Simulation summary

According to TM, Rh-site Mn in Ca1 N1 Rh1 in P42/mmc (1/8 substitution) (remark: doubtful: it includes the strain energy of another functional's geometry) has a ΔE_sub of -0.30 eV.
According to r²SCAN+D3(BJ), Y substituting for Zr (site 1 of 3) in Zr3SSe5 in P3m1 (1 in 12) (remark: doubtful) has a ΔE_sub of 0.03 eV.
At the r²SCAN+D3(BJ) level, Bi-site Sn (site 3 of 4) in Bi1 Br1 in P-1 (1/16 substitution) shows a ΔE_sub of 0.88 eV.
According to HSE06, Ta-site W in Ni6 Ta1 Zn1 in P4/mmm (1/4 substitution) has a ΔE_sub of 1.28 eV.
According to PBEsol, vanadium-site Fe in Ca1 O5 V2 in Pmmn (1/8 substitution) (remark: not the ground state) has a ΔE_sub of 2.93 eV.
At the r2SCAN level, P substituting for As in Sc3AsS2 in C2/m (1 in 5) shows a ΔE_sub of -0.43 eV.
According to mBEEF, Sn-site Pb (next to 4 Si) in ordered Sn0.375Ge0.375Si0.25 in Pmm2 (1/12 substitution) (remark: doubtful: it includes the strain energy of another functional's geometry) has a ΔE_sub of 0.57 eV.
At the HSE06 level, Ni substituting for W in HfWSi in Pnma (1 in 8) shows a ΔE_sub of 0.30 eV.
At the r2SCAN level, In substituting for Ga (site 1 of 4) in Ga2AlAsSb2 in Pm (1 in 8) shows a ΔE_sub of 0.34 eV.
At the MACE-MPA-0 (machine-learned potential) level, Pu-site Ti in cubic Laves phase PuPt2 (1/8 substitution) shows a ΔE_sub of 1.52 eV.
According to PBEsol, In-site Ge in Ba1 Cu3 In1 S4 in Ama2 (1/4 substitution) has a ΔE_sub of 1.19 eV.
At the vdW-DF3-opt1 level, W substituting for Mo in scheelite-type BaMoO4 in I41/a (1 in 4) shows a ΔE_sub of -0.68 eV.
According to r2SCAN, Ni-site Hf in Ni2 O4 Si1 in Fd-3m (1/8 substitution) (remark: doubtful) has a ΔE_sub of -2.71 eV.
At the PET-OMat-S (machine-learned potential) level, Al substituting for Zn (next to 4 Se) in Zn4SSe3 in P-4m2 (1 in 16) shows a ΔE_sub of 0.33 eV.
At the MACE-MPA-0 (machine-learned potential) level, Au-site Cd in Au1 In1 Ni1 Rh1 in F-43m (1/8 substitution) shows a ΔE_sub of -0.31 eV.
According to optB88-vdW, Zn-site In in Pt1 Sr1 Zn1 in P-6m2 (1/8 substitution) (remark: doubtful: it includes the strain energy of another functional's geometry) has a ΔE_sub of 0.31 eV.